Calculated properties

Formula, Space group, Method, Result
TiGaSbO6, P42nm, HSE06, ε_inf 4.54; refr. index 2.13; birefringence Δn 0.136; sub-bandgap reflectance 0.130; electronic polarizability 12.4 Å³ per formula unit
PdBiTeO6, P-31c, HSE06, ε_inf 5.83; refr. index 2.42; birefringence Δn 0.210; sub-bandgap reflectance 0.172; electronic polarizability 17.8 Å³ per formula unit
PrP3O9, C2221, HSE06, ε_inf 2.57; refr. index 1.60; birefringence Δn 0.052; sub-bandgap reflectance 0.054; electronic polarizability 14.6 Å³ per formula unit
ScCuS2, P2/m, HSE06, ε_inf 7.60; refr. index 2.76; birefringence Δn 0.079; sub-bandgap reflectance 0.219; electronic polarizability 11.9 Å³ per formula unit
V5S6, P-31c, HSE06, ε_inf 15.5; refr. index 3.94; birefringence Δn 2.071; sub-bandgap reflectance 0.354; electronic polarizability 35.6 Å³ per formula unit
IrIn2O6, Pnnm, HSE06, ε_inf 6.34; refr. index 2.52; birefringence Δn 0.765; sub-bandgap reflectance 0.186; electronic polarizability 18.2 Å³ per formula unit
SnCuDy3S7, P63, r2SCAN, ε_inf 7.14; ε_ion 8.19; refr. index 2.67; birefringence Δn 0.017; sub-bandgap reflectance 0.207; electronic polarizability 40.9 Å³ per formula unit
MoIn3O7, P21, r²SCAN+U and HSE06, ε_inf 5.05; ε_ion 32.4; refr. index 2.25; birefringence Δn 0.102; sub-bandgap reflectance 0.147; electronic polarizability 18.3 Å³ per formula unit
GaCo5S8, F-43m, r²SCAN+U and HSE06, ε_inf 12.7; ε_ion 1.29; refr. index 3.57; birefringence Δn 0.000; sub-bandgap reflectance 0.316; electronic polarizability 41.8 Å³ per formula unit
Sr5(AsO4)3Cl, P63/m, r2SCAN, ε_inf 2.98; ε_ion 7.16; refr. index 1.73; birefringence Δn 0.001; sub-bandgap reflectance 0.071; electronic polarizability 31.2 Å³ per formula unit
CaRu2O6, P-31m, HSE06, ε_inf 6.75; refr. index 2.60; birefringence Δn 0.992; sub-bandgap reflectance 0.197; electronic polarizability 17.8 Å³ per formula unit
BaCl2·H2O, Pnma, HSE06, ε_inf 2.73; refr. index 1.65; birefringence Δn 0.006; sub-bandgap reflectance 0.061; electronic polarizability 9.90 Å³ per formula unit
ULa6O12, R-3, r2SCAN, ε_inf 4.29; ε_ion 13.3; refr. index 2.07; birefringence Δn 0.059; sub-bandgap reflectance 0.122; electronic polarizability 39.5 Å³ per formula unit
MoW2Te4Se2, P3m1, r²SCAN and r²SCAN+rVV10, ε_inf 13.4; ε_ion 0.65; refr. index 3.66; birefringence Δn 1.554; sub-bandgap reflectance 0.326; electronic polarizability 42.6 Å³ per formula unit
TiInF6, P-1, HSE06, ε_inf 2.22; refr. index 1.49; birefringence Δn 0.018; sub-bandgap reflectance 0.039; electronic polarizability 7.82 Å³ per formula unit
rubidium hexaiodostannate, Fm-3m, HSE06, ε_inf 4.28; refr. index 2.07; birefringence Δn 0.000; sub-bandgap reflectance 0.121; electronic polarizability 47.5 Å³ per formula unit